{"formula": "α-cristobalite SiO₂(101) surface with 4.9 single silanol groups per nm²", "case": "band of the symmetric Si-N stretch of N bonded to two C and Si (mixed with the symmetric N-C stretch of CH3 bonded to N; one mode per cell) at the reacting site after the step O-SiMe3* + SiH(NMe2)3 → O-SiH(NMe2)2* + SiMe3(NMe2) (earlier: SiMe3(NMe2) binds at O-H and loses NMe2 as HNMe2), in-plane cell area of 1.6 nm²", "xc": "rev-vdW-DF2", "remark": "the product may have lower forms", "mean length of the stretching bonds [Å]": 1.748}
{"formula": "monoclinic HfO₂", "sg": "P2₁/c", "case": "La–Si defect pair (La_Hf–Si_Hf), charge -1, atom: Si with 4 O at 1.63 to 1.70 Å, part of the defect", "xc": "r²SCAN", "Bader charge of Si (ground state) [e]": 3.17}